We ran LAK on r2SCAN geometries on an O atom (bonded to 1 In, 1 Ga and 1 Zn; 3.28 Å from the defect) at an O vacancy holding two H (charge 0; as two H on metals; the missing O was bonded to 3 Zn; nearest metals Zn at 1.6 Å, Zn at 2.1 Å, Zn at 2.3 Å, Zn at 3.1 Å and In at 3.7 Å) in InGaZnO₄ (amorphous, quench rate = 270 K/ps) (remark: such values missed their lab check; a learned potential made the glass) and found that its C_Q (e²qQ/h) of ¹⁷O is 4.73 MHz. We ran r2SCAN on an O atom (bonded to 1 In and 3 Zn; 3.68 Å from the defect) at interstitial H (charge +1; as a hydroxyl; nearest metals Zn at 2.4 Å, In at 2.5 Å, In at 2.8 Å, In at 3.0 Å and In at 3.1 Å) in amorphous In-Ga-Zn oxide (In:Ga:Zn = 5:1:3) (remark: such values missed their lab check; a learned potential made the glass) and found that its C_Q (e²qQ/h) of ¹⁷O is -1.98 MHz and its quadrupolar asymmetry is 0.86. We ran r2SCAN on an O atom (neighbours In at 2.14 Å (which has 5 O), In at 2.17 Å (5 O), In at 2.22 Å (5 O), In at 2.31 Å (6 O); 2.76 Å from the defect) at an O vacancy holding one H (charge +1; as H on metal; the missing O was bonded to 2 In and 1 Ga; nearest metals Ga at 2.0 Å, In at 2.4 Å, In at 2.7 Å, In at 3.1 Å and In at 3.3 Å) in amorphous InGaZnO_x (In/Ga/Zn molar ratio 10/1/1) (remark: such values missed their lab check; a learned potential made the glass; the sign means little, as η is near 1) and found that its C_Q (e²qQ/h) of ¹⁷O is 2.72 MHz and its quadrupolar asymmetry is 0.89. When an O atom (bonded to 2 In, 1 Ga and 1 Zn; 2.76 Å from the defect) at interstitial H (charge -1; as a hydroxyl; nearest metals Zn at 2.5 Å, Ga at 2.9 Å, In at 2.9 Å, Ga at 2.9 Å and In at 3.0 Å) in amorphous InGaZnO_x (In/Ga/Zn molar ratio 3/1/2) is calculated with HSE06 on r2SCAN geometries (remark: such values missed their lab check; a learned potential made the glass; it may ionize in a larger cell; metals trap two of the electrons, and in HSE06 such forms are almost never as stable as charge +1), the C_Q (e²qQ/h) of ¹⁷O is 3.27 MHz. When an O atom (bonded to 2 In and 1 Zn at 1.85 to 2.09 Å) in amorphous InGaZnO_x (In/Ga/Zn molar ratio 1/1/2) (sample 1, generated by quenching, no defect introduced) is calculated with r2SCAN with semicore states (remark: such values missed their lab check; a learned potential made the glass), the C_Q (e²qQ/h) of ¹⁷O is 5.37 MHz. We ran LAK on r2SCAN geometries on an O atom (bonded to 3 In and 1 Zn; 3.58 Å from the defect) at an O vacancy holding one H (charge +1; as H on metal; the missing O was bonded to 3 In; nearest metals In at 1.8 Å, In at 2.1 Å, In at 3.5 Å, In at 3.6 Å and In at 3.6 Å) in amorphous oxide of In and Zn in the atomic ratio 2:1 (remark: such values missed their lab check; a learned potential made the glass; includes a lasting rearrangement of the glass) and found that its C_Q (e²qQ/h) of ¹⁷O is 4.52 MHz. We ran HSE06 on r2SCAN geometries on an O atom (bonded to 2 In and 2 Zn; 3.63 Å from the defect) at an O vacancy (charge +2; the missing O was bonded to 2 In, 1 Ga and 1 Zn; nearest metals Zn at 2.0 Å, In at 2.3 Å, In at 2.4 Å, Ga at 2.5 Å and Ga at 2.7 Å) in amorphous In-Ga-Zn oxide (In:Ga:Zn = 4:2:3) (remark: such values missed their lab check; a learned potential made the glass; the sign means little, as η is near 1) and found that its C_Q (e²qQ/h) of ¹⁷O is 3.11 MHz. We ran r2SCAN on an O atom (bonded to 1 Ga and 3 Zn at 1.88 to 2.17 Å) in amorphous oxide of Ga and Zn in the atomic ratio 1:5 (sample 1, generated by quenching, no defect introduced) (remark: such values missed their lab check; a learned potential made the glass; the sign means little, as η is near 1) and found that its C_Q (e²qQ/h) of ¹⁷O is -2.42 MHz and its quadrupolar asymmetry is 0.98. When an O atom (bonded to 3 In and 1 Ga at 1.83 to 2.49 Å) in amorphous oxide of In and Ga in the atomic ratio 2:1 (sample 1, generated by quenching, no defect introduced) is calculated with r2SCAN (remark: such values missed their lab check; a learned potential made the glass), the C_Q (e²qQ/h) of ¹⁷O is 3.95 MHz and the quadrupolar asymmetry is 0.33. When an O atom (bonded to 2 Ga and 2 Zn; 3.69 Å from the defect) at an O vacancy holding two H (charge +2; as one H on metal and a hydroxyl; the missing O was bonded to 1 Ga and 3 Zn; nearest metals Ga at 1.9 Å, Zn at 1.9 Å, Zn at 2.1 Å, Zn at 2.8 Å and Zn at 3.3 Å) in amorphous Ga-Zn oxide (Ga:Zn = 1:2) is calculated with LAK on r2SCAN geometries (remark: such values missed their lab check; a learned potential made the glass), the C_Q (e²qQ/h) of ¹⁷O is 3.60 MHz. When an O atom (bonded to 2 Ga; to 1 In and 2 Ga without the defect; 3.49 Å from the defect) at an O vacancy (charge +2; the missing O was bonded to 1 In and 2 Ga; nearest metals In at 2.1 Å, Ga at 2.6 Å, Ga at 2.7 Å, Zn at 3.2 Å and In at 3.3 Å) in amorphous In-Ga-Zn oxide (In:Ga:Zn = 2:1:1) is calculated with LAK on r2SCAN geometries (remark: such values missed their lab check; a learned potential made the glass), the C_Q (e²qQ/h) of ¹⁷O is 4.59 MHz. We ran LAK on r2SCAN geometries on an O atom (bonded to 2 In and 1 Ga; 3.25 Å from the defect) at interstitial H (charge +1; as a hydroxyl; nearest metals Ga at 2.3 Å, Ga at 2.4 Å, Ga at 2.6 Å, Zn at 2.7 Å and In at 2.7 Å) in amorphous InGaZnO_x (In/Ga/Zn molar ratio 2/2/1) (remark: such values missed their lab check; a learned potential made the glass) and found that its C_Q (e²qQ/h) of ¹⁷O is 3.95 MHz. We ran r2SCAN on an O atom (bonded to 2 In and 2 Ga; 2.51 Å from the defect) at interstitial H (charge +1; as a hydroxyl; nearest metals Ga at 2.3 Å, In at 2.5 Å, In at 2.5 Å, Ga at 2.7 Å and Ga at 2.9 Å) in amorphous In-Ga oxide (In:Ga = 1:2) (remark: such values missed their lab check; a learned potential made the glass) and found that its C_Q (e²qQ/h) of ¹⁷O is -3.26 MHz and its quadrupolar asymmetry is 0.54. We ran HSE06 on r2SCAN geometries on an O atom (bonded to 2 Ga and 1 Zn; to 2 Ga and 2 Zn without the defect; 3.94 Å from the defect) at an O vacancy (charge +2; the missing O was bonded to 1 In, 1 Ga and 1 Zn; nearest metals In at 2.2 Å, Ga at 2.5 Å, Zn at 2.7 Å, Zn at 3.0 Å and Ga at 3.8 Å) in amorphous InGaZnO_x (In/Ga/Zn molar ratio 1/3/2) (remark: such values missed their lab check; a learned potential made the glass; includes a lasting rearrangement of the glass; the sign means little, as η is near 1) and found that its C_Q (e²qQ/h) of ¹⁷O is -4.77 MHz. When an O atom (bonded to 1 In, 1 Ga and 1 Zn; 2.76 Å from the defect) at an O vacancy holding two H (charge 0; as two H on metals; the missing O was bonded to 1 In and 2 Ga; nearest metals Ga at 1.8 Å, In at 2.1 Å, Ga at 2.5 Å, Zn at 3.3 Å and Ga at 3.4 Å) in amorphous InGaZnO_x (In/Ga/Zn molar ratio 2/3/1) is calculated with r2SCAN (remark: such values missed their lab check; a learned potential made the glass), the C_Q (e²qQ/h) of ¹⁷O is 5.82 MHz and the quadrupolar asymmetry is 0.42. We ran r2SCAN on an O atom (bonded to 1 In, 1 Ga and 1 Zn; 3.23 Å from the defect) at an O vacancy (charge +2; the missing O was bonded to 3 In; nearest metals In at 2.3 Å, In at 2.5 Å, In at 2.7 Å, Ga at 3.3 Å and Ga at 3.9 Å) in amorphous InGaZnO_x (In/Ga/Zn molar ratio 1/2/1) (remark: such values missed their lab check; a learned potential made the glass) and found that its C_Q (e²qQ/h) of ¹⁷O is 5.40 MHz and its quadrupolar asymmetry is 0.47.